Calculated properties

Compound	Symmetry	System	Method	Result
TlMg5RhSn11O30	Cm	-	DFT-HSE06	net magnetization 0.0 μB per atom
Pd<sub>13</sub>Si<sub>2</sub>	No. 2	hydrogen at an interstitial site	DFT-r2SCAN	interstitial hydrogen binding energy 0.24 eV; relaxation volume of one H interstitial 3.1 Å3; H-induced change in net cell magnetic moment (one atom added) 0.00 μ_B